r2SCAN+rVV10 gives CO$_2$ on am-Al$_2$O$_3$ with a surface OH concentration of 7.2×10¹⁴ cm⁻² (coverage 0.90 per nm², intact) (remark: one small patch, and a learned potential made the glass; the surface is metastable, as it has a lower form; at best metastable, as a reacted form is lower in r2SCAN+rVV10) an O-H(surf)···O hydrogen bond length (shortest, H···O) of 2.15 angstrom and a largest adsorption-induced change in C-O bond length of 0.001 angstrom.

r2SCAN+rVV10 predicts that imidazole adsorbed on TiN(111), with a full layer of NH in the places of the next N (coverage 1.08 per nm², intact) (remark: an idealized termination) has a H-bond distance (shortest), adsorbate N-H donor, H···N acceptor of 2.30 angstrom and a largest adsorption-induced change in N-H bond length of 0.012 angstrom.

r2SCAN+rVV10 predicts that PhSH adsorbed on β-Si3N4(0001) with 6.0 F and 6.0 NH per nm² (coverage 0.67 per nm², intact) has a shortest hydrogen bond donated by surface N-H groups, H···S distance of 2.58 angstrom.

r2SCAN+rVV10 gives SiMe3(OEt) adsorbed on Si(100)-(2×1), with one OH and one H on each dimer, and every OH on the same side of the row (coverage 0.85 per nm², intact) an O-H(surf)···O hydrogen bond length (shortest, H···O) of 1.76 angstrom, a largest adsorption-induced change in Si-O bond length of 0.037 angstrom, a largest adsorption-induced change in C-O bond length of 0.023 angstrom and a largest adsorption-induced change in Si-C bond length of -0.016 angstrom.